DFT results

When Ba4PdCu (space group P2/m, monoclinic) is calculated with r2SCAN+rVV10, the N_5d(EF) of Ba in states/(eV·Ba atom) is 0.81, the N_4d(EF) of Pd in states/(eV·Pd atom) is 0.036 and the N_3d(EF) of Cu in states/(eV·Cu atom) is 0.020.